DFT results

tetragonal Al2 Ge1 Mg1 Se2 (#119) by HSE06 with spin-orbit coupling where it matters, at 300 K -> density-of-states mass of the holes in HSE06 4.90 mₑ
scheelite-type SrMoO4 (I41/a) by HSE06 hybrid DFT -> calculated band gap 5.41 eV
calcite-type AlBO$_{3}$ (#167), temperature: 300 by r2SCAN meta-GGA -> lattice thermal conductivity in its best direction at 300 K by the Boltzmann equation in r2SCAN 45.21 W/(m K), mean lattice thermal conductivity with one isotope of each element at 300 K by the Boltzmann equation in r2SCAN 44.96 W/(m K), share of the heat-carrying phonons' scattering that is by four-phonon collisions at 300 K by the Boltzmann equation in r2SCAN 3.3 %, free path beyond which half of the heat is carried at 300 K by the Boltzmann equation in r2SCAN 36.7 nm, lattice thermal conductivity along a at 300 K by the Boltzmann equation in r2SCAN 45.21 W/(m K), lattice thermal conductivity along b at 300 K by the Boltzmann equation in r2SCAN 45.21 W/(m K)
rhombohedral K12 O6 W1 (#148) by r2SCAN meta-GGA -> magnetic moment 0.00 μB/atom